O6 Sc1 Ta1 Zr1 [P-31c]; SevenNet-0 (machine-learned potential); elastic constant C44: 74.79 GPa; polycrystalline Poisson's ratio ν (Hill average): 0.298; vL (polycrystal): 6.358 km/s; polycrystalline transverse sound velocity: 3.409 km/s; θD^el: 488.7 K
SrAg4Ge3 [P4/mmm]; MACE-MPA-0 (machine-learned potential); elastic constant C44: 20.37 GPa; polycrystalline Poisson's ratio ν (Hill average): 0.338; vL (polycrystal): 3.562 km/s; polycrystalline transverse sound velocity: 1.764 km/s; θD^el: 211.9 K
zinc germanium nitride [R3m]; PET-OMAD-S (machine-learned potential); elastic constant C44: 68.43 GPa; polycrystalline Poisson's ratio ν (Hill average): 0.288; vL (polycrystal): 6.618 km/s; polycrystalline transverse sound velocity: 3.614 km/s; θD^el: 531.6 K
Li3MgAl4 [P-4m2]; PET-OMAD-S (machine-learned potential); elastic constant C44: 25.25 GPa; polycrystalline Poisson's ratio ν (Hill average): 0.328; vL (polycrystal): 6.062 km/s; polycrystalline transverse sound velocity: 3.067 km/s; θD^el: 400.5 K